First-principles data

YFeSi (space group P4/nmm), Ti substituting for Y, 1 in 8 by OFR2 => density of states within about 0.4 eV of the Fermi level 0.798 states/eV per atom